formula & symmetry & functional & formation energy from the elements [eV/atom] \\
\hline
cubic Ba2CdAmO6 & Fm-3m & r²SCAN & -2.46 \\
triclinic Se2F & P1 & r2SCAN+rVV10 & -0.67 \\